Hf5SSe9 in P3m1, neutral O interstitial, 45-atom cell, from the pure elements; rVV10; E_form -1.87 eV
Ca2Cu4ZnGe3 in P-4m2, neutral germanium vacancy (5-fold site), 30-atom cell, from the pure elements; r²SCAN+rVV10; E_form 2.00 eV
CaAgAl6 in P4/mmm, neutral Al vacancy (4-fold site), 32-atom cell, from the pure elements; GGA-PBEsol; E_form 1.02 eV
Cd3Zn3S4Te2 in Cm, neutral zinc vacancy (site 1 of 3), 36-atom cell, from the pure elements; SevenNet-0 (machine-learned potential); E_form 1.37 eV
Sn3Ge3Si in Imm2, neutral silicon interstitial, 28-atom cell, from the pure elements; PET-MAD-S 1.6 (machine-learned potential); E_form 2.58 eV
ordered Sn0.1Si0.9 in I-4, neutral silicon vacancy (site 2 of 3), 30-atom cell, Sn-rich; HSE06 hybrid DFT (remark: doubtful: it includes the strain energy of another functional's geometry); E_form 3.67 eV
Au9CuIn2 in P4/mmm, neutral gold interstitial, 24-atom cell, from the pure elements; GGA-PBEsol; E_form 2.38 eV
Ti4CrN5 in R-3m, neutral chromium vacancy, 40-atom cell, from the pure elements; MACE-MPA-0 (machine-learned potential); E_form 0.87 eV
Hg4SiSe6 in Cc, neutral selenium vacancy (site 4 of 6), 44-atom cell, from the pure elements; MACE-MPA-0 (machine-learned potential); E_form 1.02 eV
ZrMnRh2 in Fm-3m, neutral zirconium vacancy, 32-atom cell, from the pure elements; GGA-PBEsol; E_form 3.79 eV
Co2NiCu in P3m1, neutral copper vacancy, 36-atom cell, from the pure elements; r2SCAN meta-GGA; E_form 1.28 eV
RhAuCu2 in P4/mmm, neutral Rh-on-Au antisite, 32-atom cell, from the pure elements; r2SCAN meta-GGA; E_form 0.58 eV